Compound	Space group	Theory	Remark	Result
rhombohedral Sb<sub>2</sub>S<sub>2</sub>Te	No. 160	r²SCAN	-	hole effective mass (harmonic mean over directions) 0.308 m0
RbK4CuSb2	R-3m	r²SCAN	-	hole effective mass (harmonic mean over directions) 0.939 m0
Bi3InSe6	Cmc21	SCAN+rVV10	-	hole effective mass (harmonic mean over directions) 0.465 m0
monoclinic NaH<sub>2</sub>I	No. 11	LDA	doubtful	hole effective mass (harmonic mean over directions) 1.229 m0
rhombohedral CsLiTlBi	No. 160	optB88-vdW	-	hole effective mass (harmonic mean over directions) 0.361 m0
rhombohedral Lu<sub>8</sub>O<sub>8</sub>H<sub>5</sub>F<sub>3</sub>	No. 160	r²SCAN	-	hole effective mass (harmonic mean over directions) 2.249 m0; formation energy referenced to the R-3m phases of LuOF and LuOH 11.61 meV atom⁻¹
monoclinic Zn<sub>2</sub>SnSeS<sub>3</sub>	No. 8	r²SCAN	-	hole effective mass (harmonic mean over directions) 0.447 m0; median ħω of optical transitions 5.951 eV; formation energy referenced to the P-42m phases of Zn<sub>2</sub>SnSe<sub>4</sub> and Zn<sub>2</sub>SnS<sub>4</sub> 3.430 meV atom⁻¹
trigonal LiBaInCl<sub>6</sub>	No. 149	BEEF-vdW	-	hole effective mass (harmonic mean over directions) 4.790 m0